Simulation summary

orthorhombic SiH2Se in Pnna by r2SCAN+D4 => volume per atom 17.3 A^3/atom
AgTaCl7 in P-1 by r2SCAN+rVV10 => enthalpy of formation -1.26 eV/atom
tetragonal sodium ferrite in I-42d by r2SCAN+U => enthalpy of formation -1.78 eV/atom; vs lab value: NaFeO2 (phase not stated): formation enthalpy -706.1 kJ/mol (298.15 K)
triclinic Lu2In2Hf3O12 (lutetium indium hafnium oxide) in P-1 by r2SCAN => volume per atom 12.5 A^3/atom
tetragonal NaPb2IF4 in P4mm by HSE06+D3 => magnetic moment 0.00 μB/atom
ZnNi3O4 in Pm-3m by r2SCAN => enthalpy of formation -1.25 eV/atom
tetragonal SrNiF5 (strontium nickel fluoride) in P42/mmc by r2SCAN+U => volume per atom 15.7 A^3/atom
trigonal K3Al2H9 (potassium aluminum hydride) in P-3m1 by r2SCAN => magnetic moment 0.00 μB/atom